Simulation summary

We ran r2SCAN+rVV10 on a perovskite (SrZrO3)_8 cell with Sc occupying 1 and Nb occupying 1 of the Zr positions (energetically most favorable arrangement found, stress-free cell (P-1)) (remark: not checked against measurements) and found that its Zr-site ECoN is 6, its maximum Zr displacement from the ideal position is 0.00 Å, its average Nb–ligand bond length is 1.998 Å, its minimum first-shell bond length R_min of Nb is 1.972 Å, its Nb-site ECoN is 6 and its maximum Nb displacement from the ideal position is 0.00 Å.